DFT results

We ran CHGNet 0.3.0 (machine-learned potential) on In3GaN4 (Cm) and found that its V/N is 14.9 Å³/atom.
We ran PBEsol on hexagonal TlRbTe2 (P6_3/mmc, No. 194) and found that its G_Hill is 5.36 GPa, its Young's modulus (Voigt–Reuss–Hill average) is 15.03 GPa, its C11 is 30.90 GPa, its C12 is 27.13 GPa, its C13 is 16.94 GPa and its C33 is 44.94 GPa.